Within ωB97M-V/SMD//B3LYP-D4 with no outer waters, the [GeCl5(H2O)]⁻ anion in water (singlet with an octahedral ligand arrangement) is found to have an orbital energy of the HOMO of -9.746 eV, an E(LUMO) (may correspond to a diffuse state) of -0.511 eV, a solvation free energy (continuum model) of -216.2 kJ mol⁻¹ and a μ (center-of-mass origin) of 6.54 D.
A surface Hf atom (bonded to 5 O; 1.9 Å below the surface's top heavy atom; one of 3 alike) of bare amorphous HfO2 was studied in HSE06 ΔSCF on r2SCAN+rVV10 geometries (remark: its lab check passed, but had no case like this; one small patch, and a learned potential made the glass; less sure for a transition metal in a compound), where its binding energy offset of the hafnium 4f7/2 photoemission peak from the substrate's own peak equals 0.17 eV.